Formula	System	Theory	Remark	Result
In at the Σ11 (332) symmetric tilt grain boundary about [1-10] in bcc Mo	one segregated atom for every 0.93 nm² of boundary	RPBE	only its sign in r2SCAN was checked against measurements	effect of solute on work of separation, per solute atom, Rice-Wang (positive = cohesion-enhancing, negative = embrittling), without solute rearrangement to other surface sites -1.12 eV
Mo in the symmetric tilt Σ3(111)/[1-10] GB of fcc Cu	one segregated atom for every 0.66 nm² of boundary	RPBE	only its sign in r2SCAN was checked against measurements	effect of solute on work of separation, per solute atom, Rice-Wang (positive = cohesion-enhancing, negative = embrittling), ground-state solute site on either fracture surface 0.04 eV